Compound; Symmetry; Theory; Unscreened plasma frequency [eV]; Fermi velocity vF (rms) [×10⁵ m/s]; Bulk resistivity × electron mean free path [×10⁻¹⁶ Ω m²]; Minimum plasma frequency [eV]; Largest principal value of ωp [eV]; Resistivity scaling figure of merit ρλ for the best axis [×10⁻¹⁶ Ω m²]
Au8 In2 Zn1; Immm; DFT (r2SCAN); 6.93; 11.3; 12.0; 5.94; 7.74; 9.81
La3Pd2Pt2Ge4; Immm; DFT (r2SCAN); 3.45; 3.92; 17.9; 2.78; 4.10; 12.5